Computed values

| formula | space group | method | result |
|---|---|---|---|
| Fr2OsBrClF4 | Fmm2 | r2SCAN | largest magnetic moment from the spin density integrated over an atomic sphere 0.98 Bohr magnetons |
| C3H3N3S3 | P-1 | r2SCAN+rVV10 | E<sub>hull</sub> 100 meV atom⁻¹; crystal binding energy relative to isolated atoms 4.53 eV per atom; volumetric mass density 1.85 g/cm³ |
| HgInCl | I4/mmm, no. 139 | r2SCAN+rVV10 | volume 27.5 Å^3/atom |
| Ni2RuInB | P4/mmm | r2SCAN | abs. cross section per particle volume (small sphere in water, 400–700 nm) 20 μm²/μm³; abs. cross section per particle volume (small sphere in water, 700–1350 nm) 4.0 μm²/μm³ |
| ScNbCo<sub>2</sub>Bi<sub>2</sub> | Pmn2<sub>1</sub>, no. 31 | r2SCAN | average net Bader charge per Sc atom 1.48 e; average net Bader charge per Nb atom 1.10 e; average net Bader charge per Co atom -0.81 e; average net Bader charge per Bi atom -0.48 e |
| YRh<sub>4</sub>Ga<sub>2</sub>Al | R-3m, no. 166 | r2SCAN | electric field gradient V<sub>zz</sub> at Y -3.31 ×10²¹ V/m²; EFG asymmetry parameter η at the Y site 0.00; electric field gradient V<sub>zz</sub> at Ga 3.21 ×10²¹ V/m²; EFG asymmetry parameter η at the Ga site 0.00; absolute value of the nuclear quadrupole coupling constant of gallium 13.3 MHz; highest NQR transition frequency for Ga 6.64 MHz |
| Y3BeCrS7 | P63 | r2SCAN | electric field gradient V<sub>zz</sub> at Cr -1.08 ×10²¹ V/m²; EFG asymmetry parameter η at the Cr site 0.00; absolute value of the nuclear quadrupole coupling constant of chromium 3.91 MHz; highest NQR transition frequency for Cr 1.95 MHz |
| PaPuVO<sub>6</sub> | P-31c, no. 163 | r2SCAN shifted to the HSE06 gap | refractive index n (λ → ∞) 2.71; clamped-ion dielectric permittivity ε(∞) 7.35; n at 589 nm 2.91; long-wavelength birefringence 0.057; birefringence at 589 nm 0.888; direct absorption onset at α = 1 μm⁻¹ 1.43 eV |